First-principles data

Task: estimate the LDA result for hexagonal N3Ta2V (space group P-6).
Answer: computed E_g 0.0 eV

Task: estimate the PBE result for Co3NiAl4 (space group R3).
Answer: computed E_g 0.0 eV